First-principles data

With anisotropic Eliashberg theory in PBEsol, we obtain for Pt5TlSb (P4/mmm) a superconducting critical temperature Tc (anisotropic Migdal–Eliashberg) of 0.0 K.
With anisotropic Eliashberg theory in PBEsol, we obtain for alpha-ThSi2-type CaSi2 a superconducting critical temperature Tc (anisotropic Migdal–Eliashberg) of 0.6 K. In the lab, CaSi2 (I41/amd) shows a superconducting temperature of 1.58 K (α-ThSi2 type).